First-principles data

fluorinated wurtzite ZnO (10-10) surface with an F coverage of 11.9 nm⁻², reaction ZnCl* + F* → Zn vacancy + ZnFCl(g) at a top Zn atom (originally bonded to 4 F and 1 O), 1.34 nm² cell / ωB97M-V//r²SCAN+rVV10 (remark: not checked against measurements; the surface is metastable, as it has a lower form) / etch product desorption energy: 2.56 eV
MgCl2 (10-14), reaction MgH2* → Mg vacancy + MgH2(g) at a top Mg atom (originally bonded to 5 Cl), 1.56 nm² cell / HSE06-D3(BJ)//r²SCAN+rVV10 (remark: not checked against measurements) / etch product desorption energy: 2.75 eV
amorphous HfO2 with 6.7 F per nm², reaction Hf(acac)3* + F* → Hf vacancy + HfF(acac)3(g) at a top Hf atom (originally bonded to 5 F and 1 O), 1.19 nm² cell / RPBE//r²SCAN+rVV10 (remark: not checked against measurements; a state may be metastable; crowded by its periodic images; one patch of a glass that a learned potential made; the surface is metastable, as it has a lower form) / etch product desorption energy: -0.08 eV
fluorinated m-ZrO2(-111), F areal density 18.0 × 10¹⁴ cm⁻², reaction ZrBr4* → Zr vacancy + ZrBr4(g) at a top Zr atom (originally bonded to already come out onto the surface, 6.4 Å from its site, and has 6 F), in a rebuilt form of the surface, 1.33 nm² cell / rev-vdW-DF2//r²SCAN+rVV10 (remark: not checked against measurements; a state may be metastable; includes a rearrangement of the surface; the surface has many rebuilt forms, and lower ones may exist; the surface is metastable, as it has a lower form) / etch product desorption energy: 1.65 eV
ScF3(100) at its fivefold site, reaction ScCl3* → Sc vacancy + ScCl3(g) at a top Sc atom (originally bonded to 5 F), 1.62 nm² cell / HSE06-D3(BJ)//r²SCAN+rVV10 (remark: not checked against measurements; a state may be metastable; the vacancy's form may be peculiar to r2SCAN+rVV10) / etch product desorption energy: 5.34 eV
clean β-Ga2O3(010) surface, reaction GaCl3(TMEDA)* + 3 H* (on O) → Ga vacancy holding 3 H + GaCl3(TMEDA)(g) (TMEDA = tetramethylethylenediamine) at a top Ga atom (originally bonded to 3 O), 1.37 nm² cell / r²SCAN+rVV10 (remark: not checked against measurements; a state may be metastable; the surface is metastable, as it has a lower form) / etch product desorption energy: 3.02 eV
LaF3 (0001), reaction La(OCH3)* + 2 F* → La vacancy + LaF2(OCH3)(g) at a top La atom (originally bonded to 9 F), 1.33 nm² cell / HSE06-D3(BJ)//r²SCAN+rVV10 (remark: not checked against measurements) / etch product desorption energy: 5.98 eV
adsorbate-free rutile-type TiO2(110), reaction Ti(acac)4* + 4 H* (on O) → Ti vacancy holding 4 H + Ti(acac)4(g) at a top Ti atom (originally bonded to 5 O), 1.15 nm² cell / ωB97M-V//r²SCAN+rVV10 (remark: not checked against measurements; a state may be metastable; crowded by its periodic images; sensitive to the slab's thickness) / etch product desorption energy: 3.33 eV
LaCl3 (10-10), reaction La(py)* + 3 Cl* → La vacancy + LaCl3(py)(g) (py = pyridine) at a top La atom (originally bonded to 8 Cl), 1.96 nm² cell / RPBE//r²SCAN+rVV10 (remark: not checked against measurements) / etch product desorption energy: 1.65 eV
(100) surface of β-ZrF4, reaction Zr(OCH3)* + 3 F* → Zr vacancy + ZrF3(OCH3)(g) at a top Zr atom (originally bonded to 6 F), 1.54 nm² cell / HSE06-D3(BJ)//r²SCAN+rVV10 (remark: not checked against measurements) / etch product desorption energy: 3.52 eV
β-ZrF4(100), reaction ZrH2* + 2 F* → Zr vacancy + ZrH2F2(g) at a top Zr atom (originally bonded to 6 F), 1.54 nm² cell / RPBE//r²SCAN+rVV10 (remark: not checked against measurements) / etch product desorption energy: 1.10 eV
InF3 (01-12), reaction In(hfac)2* + F* → In vacancy + InF(hfac)2(g) at a top In atom (originally bonded to 6 F), 1.17 nm² cell / r²SCAN+rVV10 (remark: not checked against measurements; a state may be metastable; crowded by its periodic images) / etch product desorption energy: 3.75 eV
non-crystalline HfF4, reaction Hf(NMe2)2* + 2 F* → Hf vacancy + HfF2(NMe2)2(g) at a top Hf atom (originally bonded to 6 F), 1.39 nm² cell / rev-vdW-DF2//r²SCAN+rVV10 (remark: not checked against measurements; one site of one small amorphous model) / etch product desorption energy: 2.47 eV
LiF(100), reaction Li(PMe3)* + F* → Li vacancy + LiF(PMe3)(g) at a top Li atom (originally bonded to 5 F), 1.18 nm² cell / rev-vdW-DF2//r²SCAN+rVV10 (remark: not checked against measurements) / etch product desorption energy: 3.47 eV
F-covered amorphous Al2O3 (7.2 F atoms/nm²), reaction Al(C2H5)2* + F* → Al vacancy + AlF(C2H5)2(g) at a top Al atom (originally bonded to 2 O and 2 F), 1.11 nm² cell / r²SCAN+rVV10 (remark: not checked against measurements; a state may be metastable; one patch of a glass that a learned potential made; the surface is metastable, as it has a lower form) / etch product desorption energy: 2.87 eV
non-crystalline AlF3, reaction AlBr* + 2 F* → Al vacancy + AlF2Br(g) at a top Al atom (originally bonded to 5 F), 1.39 nm² cell / rev-vdW-DF2//r²SCAN+rVV10 (remark: not checked against measurements; one site of one small amorphous model) / etch product desorption energy: 3.57 eV
fluorinated m-ZrO2(-111), F areal density 18.0 × 10¹⁴ cm⁻², reaction Zr(acac)* + 3 F* → Zr vacancy + ZrF3(acac)(g) at a top Zr atom (originally bonded to already come out onto the surface, 6.4 Å from its site, and has 6 F), in a rebuilt form of the surface, 1.33 nm² cell / r²SCAN+rVV10 (remark: not checked against measurements; includes a rearrangement of the surface; the surface has many rebuilt forms, and lower ones may exist; the surface is metastable, as it has a lower form) / etch product desorption energy: 3.19 eV
In2O3 (bixbyite), (111) surface, no adsorbates, reaction In(CH3COO)3* + 3 H* (on O) → In vacancy holding 3 H + In(CH3COO)3(g) at a top In atom (originally bonded to 5 O), 1.78 nm² cell / rev-vdW-DF2//r²SCAN+rVV10 (remark: not checked against measurements; a state may be metastable) / etch product desorption energy: 3.12 eV
bare MgO(100), reaction Mg(acnac)2* + 2 H* (on O) → Mg vacancy holding 2 H + Mg(acnac)2(g) (acnac = 4-iminopent-2-en-2-olate) at a top Mg atom (originally bonded to 5 O), 1.41 nm² cell / r²SCAN+rVV10 (remark: not checked against measurements) / etch product desorption energy: 2.84 eV
Ru(0001) with a single adatom, reaction Ru(CO)3* → Ru(CO)3(g) at the added Ru atom (originally bonded to 3 Ru), 1.57 nm² cell / RPBE//r²SCAN+rVV10 (remark: not checked against measurements; a state may be metastable; its electronic state is in doubt) / etch product desorption energy: 2.41 eV
non-crystalline GaF3, reaction Ga(acac)3* → Ga vacancy + Ga(acac)3(g) at a top Ga atom (originally bonded to 5 F), 1.39 nm² cell / HSE06-D3(BJ)//r²SCAN+rVV10 (remark: not checked against measurements; a state may be metastable; crowded by its periodic images; one site of one small amorphous model) / etch product desorption energy: 2.58 eV
ZnF2(110) plus one ZnF2 unit, reaction Zn(CH3)2* → Zn(CH3)2(g) at the added Zn atom (originally bonded to 5 F), 1.65 nm² cell / ωB97M-V//r²SCAN+rVV10 (remark: not checked against measurements; a state may be metastable) / etch product desorption energy: 0.90 eV
YF3 (010), reaction Y(py)* + 3 F* → Y vacancy + YF3(py)(g) (py = pyridine) at a top Y atom (originally bonded to 8 F), 1.66 nm² cell / HSE06-D3(BJ)//r²SCAN+rVV10 (remark: not checked against measurements) / etch product desorption energy: 5.63 eV
NiCl2 (10-14), reaction Ni(CNCH3)2* + 2 Cl* → Ni vacancy + NiCl2(CNCH3)2(g) at a top Ni atom (originally bonded to 5 Cl), 1.44 nm² cell / ωB97M-V//r²SCAN+rVV10 (remark: not checked against measurements; another spin state is close in energy) / etch product desorption energy: 2.94 eV
MgF2 (110), reaction Mg(HCOO)2* → Mg vacancy + Mg(HCOO)2(g) at a top Mg atom (originally bonded to 5 F), 1.58 nm² cell / RPBE//r²SCAN+rVV10 (remark: not checked against measurements; a state may be metastable) / etch product desorption energy: 2.81 eV
NiF2 (110), reaction Ni(acac)2* → Ni vacancy + Ni(acac)2(g) at a top Ni atom (originally bonded to 5 F), 1.20 nm² cell / RPBE//r²SCAN+rVV10 (remark: not checked against measurements; another spin state is close in energy; crowded by its periodic images) / etch product desorption energy: -0.90 eV
fluorine-terminated rutile SnO2(110) at 9.3 F nm⁻², reaction Sn(hfac)3* + F* → Sn vacancy + SnF(hfac)3(g) at a top Sn atom (originally bonded to 5 O and 1 F), 1.29 nm² cell / HSE06-D3(BJ)//r²SCAN+rVV10 (remark: not checked against measurements; a state may be metastable; crowded by its periodic images; sensitive to the slab's thickness) / etch product desorption energy: 2.98 eV
La2O3(0001) (hexagonal, bare surface), reaction La(hfac)3* + 3 H* (on O) → La vacancy holding 3 H + La(hfac)3(g) at a top La atom (originally bonded to 6 O), 1.20 nm² cell / ωB97M-V//r²SCAN+rVV10 (remark: not checked against measurements; a state may be metastable; crowded by its periodic images) / etch product desorption energy: 5.38 eV